DFT results

substitutional C on the Si site near the interface of nitrided SiO2 on 4H-SiC(11-20) (2.3 Å into 4H-SiC from interface 1, site bonded to 3 C + 1 N) was studied in HSE06 (remark: one site in one model), where its total spin magnetization in charge state -2 equals 0.00 μ_B, its shortest bond length of the C atom, to C, charge state -2 equals 1.586 Å and its IAO atomic charge of C for the defect in charge state -2 equals -0.25 e.
an O vacancy with added NH near the interface of monoclinic HfO2(001) on amorphous SiO2 (0.7 Å into the monoclinic HfO2 from interface 1) was studied in HSE06 (remark: one site in one model; the passivant doesn't stay bonded at the defect), where its total spin magnetization in charge state +6 equals 0.00 μ_B.